Ba4In3GaBi4 (P3m1) by HSE06 hybrid DFT (remark: doubtful: it includes the strain energy of another functional's geometry) -> BaGaBi–BaInBi mixing energy (P3m1 endmembers as reference) 3.305 meV/atom